Relaxed structures from a DFT study of Si on B's site next to a vacancy of B in BAs (F-43m)

They can include metastable forms and reference structures, such as a clean host or a free molecule. Learned potentials proposed many of the starting structures, and made any amorphous part.

A periodic cell (As128B126Si, charge -2), relaxed in DD-r2SCAN (10.7% exact exchange):
255
Lattice="-9.5469 9.5469 9.5469 9.5469 -9.5469 9.5469 9.5469 9.5469 -9.5469" pbc="T T T"
B 9.537 9.537 -9.537
As 8.347 8.354 -8.347
B 9.543 7.159 -7.157
B 7.155 9.544 -7.156
As 8.353 5.967 -5.962
As 5.965 8.352 -5.965
As 8.351 10.739 -5.968
B 4.77 4.769 -4.77
B 9.557 4.79 -4.76
B 7.158 7.16 -4.77
B 4.775 9.547 -4.775
B 9.542 9.546 -4.776
B 7.158 11.933 -4.774
B 4.769 14.319 -4.769
As 8.361 3.612 -3.559
As 13.13 3.582 -3.576
As 5.966 5.964 -3.577
As 10.748 5.978 -3.576
As 3.587 8.352 -3.587
As 8.351 8.354 -3.579
As 5.964 10.74 -3.581
As 3.576 13.127 -3.576
B 9.547 2.394 -2.373
B 2.396 4.763 -2.396
B 7.161 4.786 -2.368
B 11.936 4.777 -2.382
B 4.775 7.159 -2.387
B 9.547 7.165 -2.382
B 2.401 9.546 -2.401
B 7.155 9.549 -2.39
B 4.771 11.933 -2.385
B 2.382 14.322 -2.382
As 8.356 1.189 -1.186
As 13.132 1.193 -1.186
As 1.201 3.569 -1.201
As 5.961 3.579 -1.191
As 10.742 3.583 -1.186
As 15.514 3.573 -1.197
As 3.586 5.959 -1.196
As 8.353 5.975 -1.183
As 1.219 8.349 -1.219
As 5.967 8.353 -1.192
As 3.581 10.739 -1.193
As 8.345 10.74 -1.197
As 1.191 13.127 -1.192
As 5.963 13.122 -1.184
B 9.553 0.01 0.01
B 14.323 -0.001 0.005
B 2.397 2.374 -0.008
B 7.162 2.39 0.001
B 11.937 2.387 0.006
B 16.71 2.381 -0.003
B 0.006 4.76 -0.006
B 4.784 4.777 0.008
B 9.548 4.779 0.008
B 14.326 4.765 -0.005
B 2.396 7.154 -0.004
B 7.162 7.167 0.009
B 0.039 9.548 -0.039
B 4.774 9.547 0.002
B 2.387 11.933 0.002
B 7.156 11.931 0.003
B -0.004 14.319 0.004
B 4.764 14.312 0.01
B 2.382 16.705 0
As -1.089 8.262 1.088
As 8.349 -1.19 1.191
As 13.126 -1.193 1.196
As 1.194 1.189 1.189
As 5.966 1.191 1.188
As 10.744 1.193 1.201
As 15.515 1.192 1.196
As -1.192 3.576 1.192
As 3.588 3.571 1.189
As 8.352 3.58 1.196
As 13.126 3.58 1.197
As 1.215 5.942 1.191
As 5.967 5.971 1.199
As 10.741 5.97 1.201
As 3.582 8.351 1.194
As 8.356 8.357 1.197
As 1.199 10.74 1.196
As 5.967 10.738 1.198
As -1.2 13.132 1.2
As 3.582 13.123 1.201
As 1.193 15.516 1.195
B 4.773 -2.383 2.384
B 9.538 -2.38 2.385
B 14.316 -2.387 2.389
B 2.387 -0.002 2.384
B 7.157 0.001 2.385
B 11.936 0.002 2.392
B 0.003 2.381 2.384
B 4.778 2.382 2.385
B 9.544 2.384 2.391
B 14.321 2.386 2.388
B -2.385 4.769 2.385
B 2.401 4.757 2.386
B 7.162 4.776 2.391
B 11.925 4.763 2.394
B 0.03 7.123 2.389
B 4.776 7.163 2.392
B 9.553 7.169 2.397
B 2.39 9.544 2.389
B 7.162 9.548 2.39
B 4.772 11.929 2.392
B 0.022 11.957 2.391
B -2.398 14.32 2.397
B 2.394 14.329 2.389
Si -2.46 9.466 2.46
As 3.585 -3.574 3.58
As 8.347 -3.576 3.58
As 1.193 -1.193 3.579
As 5.964 -1.191 3.578
As 10.739 -1.194 3.58
As 3.581 1.191 3.578
As 8.349 1.191 3.579
As 13.128 1.194 3.583
As -3.583 3.581 3.583
As 1.197 3.573 3.58
As 5.966 3.579 3.579
As 10.731 3.575 3.584
As -1.198 5.959 3.588
As 3.581 5.965 3.58
As 8.356 5.968 3.583
As 13.102 5.955 3.589
As 1.195 8.354 3.583
As 5.969 8.356 3.582
As 3.581 10.739 3.585
As -3.588 13.119 3.588
As 1.209 13.148 3.588
As -1.113 10.844 3.698
As -3.815 8.291 3.814
B 4.773 -4.773 4.773
B 2.391 -2.381 4.775
B 7.155 -2.384 4.771
B 11.934 -2.388 4.771
B 4.772 0 4.773
B 9.545 0 4.773
B 2.387 2.382 4.771
B 7.155 2.382 4.775
B 11.932 2.386 4.775
B 0.004 4.765 4.767
B 4.774 4.774 4.773
B 9.537 4.765 4.783
B -2.396 7.128 4.781
B 2.387 7.158 4.775
B 7.162 7.164 4.774
B 11.931 7.16 4.812
B 0.024 9.542 4.812
B 4.774 9.547 4.775
B 2.39 11.934 4.78
B 7.162 11.929 4.769
B -2.395 11.973 4.854
As -5.937 8.388 5.937
As -3.619 10.695 5.922
As 5.967 -3.582 5.966
As 10.743 -3.588 5.961
As 3.58 -1.19 5.967
As 8.353 -1.196 5.964
As 1.186 1.193 5.962
As 5.962 1.192 5.966
As 10.74 1.192 5.965
As -1.197 3.58 5.967
As 3.576 3.582 5.964
As 8.346 3.576 5.965
As -3.589 5.955 5.992
As 1.187 5.968 5.966
As 5.967 5.973 5.962
As 10.732 5.963 5.964
As -1.216 8.358 5.975
As 3.58 8.356 5.967
As 8.359 8.354 5.967
As 1.209 10.743 5.993
As 5.969 10.738 5.966
As -5.961 13.104 5.961
B 7.161 -4.79 7.146
B 4.772 -2.389 7.16
B 9.551 -2.393 7.151
B 2.373 0 7.151
B 7.158 -0.003 7.157
B -0.006 2.387 7.157
B 4.767 2.387 7.157
B 9.545 2.386 7.16
B -2.395 4.763 7.169
B 2.382 4.777 7.157
B 7.158 4.782 7.153
B -4.812 7.16 7.163
B -0.007 7.166 7.157
B 4.772 7.166 7.156
B 9.547 7.158 7.165
B -7.162 9.51 7.162
B 2.396 9.547 7.174
B 7.162 9.545 7.16
B -2.392 9.586 7.163
B -4.738 11.924 7.152
B 4.776 11.929 7.159
As 8.356 -3.605 8.332
As 3.554 1.196 8.338
As 8.351 1.193 8.348
As 5.959 3.601 8.338
As 3.576 5.978 8.345
As -3.587 8.358 8.336
As -5.961 10.732 8.333
As 3.581 -3.579 8.36
As 1.189 -1.19 8.358
As 5.964 -1.193 8.352
As 1.186 3.583 8.351
As -5.964 5.963 8.361
As -1.202 5.97 8.353
As 8.352 5.969 8.354
As -8.359 8.359 8.359
As 1.189 8.357 8.358
As 5.967 8.354 8.354
B 7.157 -2.424 9.516
B -0.011 0.01 9.54
B 4.735 -0.005 9.523
B 2.373 2.394 9.547
B 7.156 2.41 9.525
B -0.008 4.779 9.545
B 4.76 4.79 9.537
B -2.397 7.169 9.541
B 2.381 7.165 9.547
B -4.775 9.546 9.539
B 2.39 -2.381 9.554
B 7.156 7.159 9.551
As 5.958 -3.588 10.745
As 1.185 1.189 10.738
As 5.849 1.297 10.659
As -1.196 3.58 10.742
As 3.559 3.612 10.732
As -3.583 5.968 10.737
As 1.183 5.975 10.741
As 5.962 5.967 10.741
As -5.967 8.354 10.735
As 3.571 -1.189 10.763
B 4.766 -2.419 11.943
B 2.384 0.039 11.939
B -0.001 2.39 11.932
B 4.693 2.426 11.942
B -2.391 4.776 11.932
B 2.368 4.786 11.933
As 1.211 -1.189 13.134
As -1.188 1.191 13.128
As -3.579 3.579 13.127
As 1.191 3.579 13.133
As 3.577 5.964 13.128
As 3.625 1.148 13.166
B 0.008 -0.001 14.321
B 2.395 2.377 14.284
B -0.008 4.777 14.31
As 1.214 1.185 15.508
As -1.189 3.571 15.506
B 0.008 2.374 16.696
As -1.189 1.189 17.9

A periodic cell (As128B126Si, net moment 2 μB), relaxed in r2SCAN:
255
Lattice="-9.5691 9.5691 9.5691 9.5691 -9.5691 9.5691 9.5691 9.5691 -9.5691" pbc="T T T"
B 7.153 9.574 -7.153
As 5.965 8.37 -5.965
B 4.785 4.795 -4.786
B 7.179 7.177 -4.78
B 4.777 9.57 -4.777
B 4.785 14.348 -4.785
As 3.593 3.603 -3.593
As 8.371 3.583 -3.581
As 13.154 3.59 -3.591
As 5.983 5.985 -3.586
As 10.766 5.979 -3.587
As 3.584 8.375 -3.585
As 8.376 8.373 -3.587
As 5.983 10.762 -3.588
As 3.591 13.146 -3.591
B 4.788 2.416 -2.384
B 9.567 2.389 -2.389
B 2.396 4.797 -2.397
B 7.186 4.795 -2.389
B 11.961 4.785 -2.391
B 4.787 7.183 -2.391
B 9.575 7.18 -2.391
B 2.39 9.569 -2.39
B 7.181 9.569 -2.392
B 4.789 11.955 -2.392
B 2.395 14.336 -2.396
As 1.197 3.611 -1.197
As 5.989 3.605 -1.198
As 10.764 3.588 -1.196
As 3.591 5.99 -1.196
As 8.379 5.987 -1.195
As 1.194 8.375 -1.194
As 5.985 8.376 -1.195
As 3.59 10.763 -1.195
As 1.196 13.147 -1.196
As 5.992 13.143 -1.195
As 3.612 15.509 -1.19
B 2.445 2.446 -0.014
B 7.172 2.396 -0.005
B 11.96 2.39 -0.003
B 0.002 4.8 -0.002
B 4.801 4.806 -0.002
B 9.57 4.786 0
B 2.394 7.183 0.001
B 7.185 7.185 0.002
B -0.003 9.569 0.002
B 4.788 9.569 0.002
B 2.393 11.955 0.002
B -0.003 14.337 0.003
B 4.8 14.328 0.003
B 2.402 16.686 0.003
As 5.97 1.199 1.182
As 10.763 1.193 1.19
As 15.547 1.195 1.19
As -1.192 3.599 1.191
As 3.613 3.626 1.2
As 8.372 3.588 1.193
As 13.156 3.586 1.192
As 1.197 5.99 1.2
As 5.991 5.993 1.197
As 10.766 5.981 1.198
As -1.2 8.374 1.2
As 3.59 8.376 1.198
As 8.379 8.376 1.201
As 1.194 10.762 1.197
As 5.986 10.764 1.2
As -1.2 13.148 1.199
As 3.59 13.148 1.199
As 1.198 15.524 1.2
As 1.315 1.301 1.279
As -1.283 17.84 1.283
B 9.567 -2.385 2.383
B 2.431 -0.006 2.417
B 7.171 0.002 2.384
B 11.96 0 2.388
B 0.001 2.42 2.413
B 4.789 2.398 2.388
B 9.567 2.385 2.384
B 14.354 2.392 2.39
B -2.393 4.787 2.393
B 2.398 4.802 2.398
B 7.18 4.787 2.391
B 11.96 4.776 2.387
B -0.002 7.181 2.395
B 4.79 7.182 2.394
B 9.574 7.179 2.397
B -2.397 9.569 2.396
B 2.389 9.569 2.391
B 7.185 9.571 2.398
B -0.003 11.955 2.396
B 4.786 11.957 2.394
B -2.395 14.344 2.395
B 2.39 14.338 2.4
B 0.008 16.706 2.422
As 8.372 -3.576 3.578
As 13.154 -3.584 3.586
As 1.199 -1.197 3.591
As 5.979 -1.194 3.582
As 10.763 -1.193 3.584
As -1.191 1.195 3.591
As 3.612 1.199 3.605
As 8.369 1.195 3.582
As 13.157 1.193 3.585
As -3.586 3.585 3.586
As 1.202 3.61 3.604
As 5.985 3.591 3.588
As 10.764 3.574 3.577
As -1.198 5.984 3.59
As 3.593 5.991 3.594
As 8.377 5.978 3.588
As 13.159 5.969 3.584
As -3.596 8.372 3.596
As 1.194 8.375 3.591
As 5.987 8.375 3.59
As -1.201 10.763 3.593
As 3.583 10.763 3.585
As 1.195 13.147 3.595
As -3.593 13.154 3.593
As -1.198 15.526 3.609
As 3.587 15.548 3.583
B 4.784 -4.783 4.782
B 9.57 -4.763 4.768
B 2.395 -2.395 4.785
B 7.175 -2.387 4.779
B 11.96 -2.386 4.782
B 0.004 -0.001 4.786
B 4.795 -0.002 4.793
B 9.567 0 4.781
B -2.39 2.392 4.784
B 2.396 2.394 4.788
B 7.175 2.387 4.783
B 11.961 2.386 4.78
B -0.001 4.795 4.794
B 4.787 4.786 4.785
B 9.566 4.759 4.768
B -2.398 7.177 4.788
B 2.391 7.181 4.788
B 7.184 7.178 4.787
B 11.96 7.159 4.784
B -4.801 9.571 4.801
B -0.003 9.568 4.787
B 4.776 9.567 4.773
B -2.397 11.958 4.79
B 2.391 11.955 4.788
B 0.002 14.339 4.797
As 8.369 -5.943 5.956
As 5.974 -3.579 5.976
As 10.765 -3.579 5.977
As 3.588 -1.195 5.981
As 8.371 -1.193 5.978
As 1.2 1.197 5.982
As 5.984 1.194 5.985
As 10.764 1.194 5.979
As -1.192 3.586 5.982
As 3.591 3.59 5.983
As 8.369 3.579 5.978
As 10.759 5.939 5.957
As -3.584 5.969 5.979
As 1.196 5.987 5.986
As 5.986 5.979 5.982
As -5.979 8.334 5.979
As -1.201 8.374 5.983
As 3.588 8.375 5.981
As 8.394 8.368 5.982
As -3.598 10.771 5.988
As 1.194 10.763 5.983
As 5.964 10.768 5.957
B 9.583 -7.123 7.123
B 7.152 9.563 7.138
B 7.171 -4.767 7.171
B 4.781 -2.388 7.177
B 9.568 -2.386 7.175
B 2.393 0 7.178
B 7.178 -0.001 7.18
B 0.003 2.39 7.178
B 4.781 2.386 7.178
B 9.567 2.386 7.176
B -2.387 4.776 7.178
B 2.391 4.785 7.177
B 7.168 4.769 7.178
B 9.566 7.117 7.166
B -4.784 7.159 7.178
B -0.003 7.179 7.178
B 4.784 7.174 7.174
B -2.4 9.57 7.176
B 2.391 9.569 7.176
B 4.781 11.964 7.172
As -8.137 8.241 8.137
As -6.005 10.794 8.32
As 5.965 -5.959 8.367
As 3.583 -3.582 8.373
As 8.369 -3.579 8.372
As 1.198 -1.194 8.375
As 5.978 -1.194 8.374
As -1.19 1.193 8.375
As 3.586 1.194 8.375
As 8.372 1.193 8.375
As 1.196 3.588 8.374
As 5.974 3.578 8.373
As -1.198 5.981 8.372
As 3.587 5.979 8.372
As 8.369 5.955 8.37
As -3.6 8.374 8.368
As 1.194 8.375 8.371
As 5.978 8.372 8.37
As -1.201 10.764 8.372
As 3.587 10.766 8.369
Si -9.478 9.501 9.478
B -4.81 9.582 9.539
B 7.155 -7.149 9.568
B 4.775 -4.774 9.57
B 2.391 -2.39 9.572
B 7.174 -2.388 9.571
B 0.004 0 9.572
B 4.782 -0.001 9.572
B -2.384 2.385 9.571
B 2.388 2.389 9.571
B 7.173 2.386 9.571
B 0 4.786 9.568
B 4.771 4.77 9.567
B 7.147 7.136 9.561
B -2.398 7.179 9.564
B 2.391 7.18 9.563
B -0.003 9.569 9.565
B 4.782 9.569 9.565
As -5.982 8.368 10.744
As 5.978 -3.585 10.766
As 3.586 -1.195 10.77
As 1.197 1.195 10.77
As 5.976 1.194 10.769
As -1.194 3.588 10.766
As 3.58 3.583 10.767
As -3.588 5.978 10.761
As 1.195 5.987 10.758
As 5.959 5.957 10.767
As -1.201 8.376 10.759
As 3.587 8.373 10.762
B 4.781 -2.392 11.966
B 2.393 0.001 11.969
B 0.005 2.396 11.966
B 4.779 2.389 11.966
B -2.391 4.787 11.958
B 2.389 4.795 11.952
B -4.788 7.178 11.953
B 4.779 7.177 11.959
As 1.198 3.605 13.149
As 1.201 -1.195 13.169
As -1.182 1.199 13.168
As 3.581 1.202 13.167
As -3.588 3.591 13.153
B -2.388 2.398 14.349
B 2.383 2.416 14.35
B 0.03 0.013 14.378
As 1.249 1.224 15.574
As -1.279 1.301 17.823

A periodic cell (As128B126Si, charge -1, net moment 1 μB), relaxed in r2SCAN:
255
Lattice="-9.5691 9.5691 9.5691 9.5691 -9.5691 9.5691 9.5691 9.5691 -9.5691" pbc="T T T"
B 9.568 7.177 -7.176
B 7.178 9.567 -7.178
As 8.372 5.981 -5.977
As 5.982 8.372 -5.981
As 8.372 10.763 -5.983
As 5.98 13.153 -5.98
B 4.779 4.784 -4.779
B 9.575 4.799 -4.772
B 7.175 7.177 -4.782
B 4.786 9.569 -4.786
B 9.565 9.568 -4.787
B 7.176 11.958 -4.785
B 4.781 14.345 -4.781
As 8.375 3.617 -3.562
As 13.16 3.59 -3.585
As 5.979 5.981 -3.585
As 10.771 5.99 -3.584
As 3.592 8.371 -3.592
As 8.371 8.373 -3.588
As 5.978 10.763 -3.589
As 3.585 13.152 -3.586
B 4.822 2.399 -2.391
B 9.57 2.399 -2.378
B 2.4 4.778 -2.4
B 7.177 4.801 -2.372
B 11.963 4.787 -2.388
B 4.785 7.177 -2.391
B 9.569 7.181 -2.388
B 2.4 9.569 -2.4
B 7.171 9.57 -2.395
B 4.783 11.958 -2.389
B 2.393 14.356 -2.393
As 8.382 1.195 -1.182
As 13.163 1.194 -1.19
As 1.203 3.581 -1.203
As 5.978 3.597 -1.187
As 10.767 3.592 -1.189
As 15.55 3.579 -1.202
As 3.593 5.976 -1.197
As 8.372 5.99 -1.186
As 1.211 8.368 -1.211
As 5.979 8.373 -1.195
As 10.76 8.376 -1.193
As 3.588 10.763 -1.194
As 8.364 10.763 -1.201
As 5.979 13.147 -1.186
As 1.194 13.159 -1.194
B 9.578 0.008 0.013
B 14.356 -0.002 0.004
B 2.4 2.386 -0.005
B 7.179 2.397 0.002
B 11.963 2.389 0.003
B 16.748 2.387 -0.003
B 0.005 4.773 -0.005
B 4.793 4.793 0.011
B 9.568 4.788 0.005
B 14.356 4.772 -0.007
B 2.399 7.172 -0.001
B 7.176 7.184 0.008
B 0.023 9.572 -0.023
B 4.784 9.569 0.003
B 9.556 9.577 -0.009
B 2.391 11.962 0.002
B 7.174 11.956 0.005
B -0.002 14.354 0.002
B 4.784 14.351 0.003
As -1.114 8.277 1.115
As 3.591 -1.193 1.192
As 8.371 -1.191 1.196
As 13.157 -1.196 1.198
As 1.2 1.195 1.192
As 5.982 1.196 1.193
As 10.77 1.194 1.205
As 15.552 1.194 1.197
As -1.194 3.582 1.194
As 3.597 3.583 1.194
As 8.371 3.589 1.199
As 13.157 3.582 1.195
As 1.216 5.957 1.195
As 5.98 5.987 1.204
As 10.763 5.981 1.2
As 3.589 8.371 1.198
As 8.373 8.378 1.198
As 1.197 10.765 1.202
As 5.981 10.762 1.201
As -1.204 13.163 1.205
As 3.589 13.158 1.199
As 1.197 15.554 1.195
As -1.194 17.942 1.194
B 4.784 -2.389 2.391
B 9.561 -2.385 2.393
B 14.351 -2.392 2.394
B 2.393 -0.002 2.39
B 7.173 0.001 2.391
B 11.964 0.001 2.398
B 0.003 2.387 2.39
B 4.788 2.388 2.391
B 9.564 2.387 2.395
B 14.354 2.389 2.393
B -2.39 4.775 2.39
B 2.405 4.769 2.394
B 7.177 4.787 2.396
B 11.946 4.763 2.391
B 0.029 7.139 2.4
B 4.786 7.181 2.399
B 9.57 7.182 2.396
B 2.394 9.568 2.396
B 7.178 9.57 2.396
B 0.018 11.985 2.398
B 4.784 11.961 2.394
B -2.404 14.352 2.404
B 2.4 14.363 2.393
Si -2.494 9.503 2.495
As 3.593 -3.582 3.589
As 8.365 -3.582 3.589
As 13.155 -3.589 3.59
As 1.196 -1.196 3.588
As 5.978 -1.193 3.588
As 10.764 -1.196 3.59
As 3.59 1.194 3.587
As 8.368 1.193 3.589
As 13.159 1.194 3.591
As 1.202 3.579 3.589
As 5.98 3.588 3.588
As 10.755 3.578 3.59
As 13.133 5.948 3.58
As -1.194 5.962 3.595
As 3.59 5.98 3.589
As 8.373 5.983 3.589
As 1.198 8.373 3.593
As 5.981 8.376 3.591
As 3.589 10.767 3.592
As -3.601 13.148 3.601
As 1.21 13.178 3.597
As -1.119 10.87 3.717
As -3.835 8.25 3.836
B 4.784 -4.784 4.784
B 9.558 -4.776 4.776
B 2.396 -2.388 4.786
B 7.17 -2.388 4.783
B 11.96 -2.392 4.784
B 4.783 0.001 4.784
B 9.566 -0.001 4.785
B 2.394 2.386 4.783
B 7.175 2.391 4.785
B 11.958 2.389 4.787
B 0.008 4.772 4.782
B 4.785 4.785 4.785
B 9.566 4.781 4.785
B -2.389 7.129 4.797
B 2.392 7.175 4.787
B 7.178 7.18 4.785
B 0.025 9.562 4.826
B 4.785 9.57 4.786
B 2.395 11.963 4.79
B 7.177 11.958 4.781
B -2.412 11.995 4.868
As 5.98 -3.589 5.98
As 10.766 -3.593 5.977
As 3.588 -1.193 5.981
As 8.371 -1.198 5.98
As 1.19 1.194 5.975
As 5.978 1.197 5.98
As 10.763 1.194 5.981
As -1.195 3.582 5.982
As 3.585 3.59 5.979
As 8.37 3.589 5.98
As -3.58 5.948 6.005
As 1.192 5.981 5.981
As 5.98 5.987 5.977
As 10.764 5.98 5.977
As -1.215 8.375 5.993
As 3.589 8.376 5.981
As 8.377 8.376 5.978
As -3.633 10.718 5.969
As 1.213 10.768 6.007
As 5.982 10.763 5.98
As -5.976 13.141 5.976
B 7.175 -4.8 7.164
B 4.782 -2.394 7.177
B 9.57 -2.397 7.171
B 2.379 -0.001 7.167
B 7.174 -0.001 7.175
B -0.003 2.389 7.175
B 4.779 2.394 7.174
B 9.567 2.393 7.178
B -2.391 4.763 7.192
B 2.388 4.787 7.175
B 7.176 4.794 7.17
B -4.778 7.177 7.173
B -0.005 7.18 7.176
B 4.783 7.181 7.174
B 9.574 7.18 7.174
B -7.157 9.575 7.156
B -2.387 9.61 7.189
B 2.402 9.568 7.19
B 7.179 9.567 7.176
B 4.786 11.956 7.175
As 3.588 -3.588 8.378
As 8.375 -3.612 8.353
As 5.976 -1.196 8.371
As 3.562 1.199 8.356
As 8.367 1.196 8.372
As 1.189 3.591 8.371
As 5.973 3.609 8.36
As -5.978 5.981 8.373
As -1.2 5.981 8.375
As 3.584 5.99 8.368
As 8.374 5.984 8.372
As -8.362 8.378 8.362
As -3.58 8.383 8.366
As 1.193 8.376 8.378
As 5.981 8.373 8.373
As -5.966 10.772 8.36
B 7.169 -2.43 9.541
B 4.743 -0.007 9.544
B 2.393 -2.389 9.574
B 2.378 2.399 9.569
B 7.171 2.416 9.551
B -0.005 4.788 9.57
B 4.772 4.798 9.564
B -7.174 7.18 9.564
B -2.397 7.182 9.568
B 2.388 7.181 9.57
B 7.176 7.177 9.57
B -9.566 9.568 9.565
B -4.784 9.57 9.563
As 5.852 1.3 10.688
As 5.974 -3.607 10.763
As 3.576 -1.194 10.784
As 1.182 1.195 10.757
As -1.2 3.589 10.767
As 3.562 3.616 10.764
As -3.589 5.983 10.765
As 1.186 5.99 10.766
As 5.977 5.981 10.767
B 4.772 -2.44 11.959
B 2.379 0.04 11.956
B -0.002 2.397 11.959
B 4.701 2.425 11.983
B -2.396 4.787 11.961
B 2.372 4.801 11.962
As 1.202 -1.187 13.149
As 3.598 1.148 13.204
As -1.193 1.196 13.156
As -3.588 3.588 13.158
As 1.187 3.598 13.161
B 2.395 -2.393 14.347
B 2.39 2.399 14.316
B 0.006 0 14.353
As 3.6 -1.21 15.536
As 1.208 1.203 15.535
As -1.194 3.583 15.541
B 0.005 2.386 16.738
As -1.192 1.195 17.938
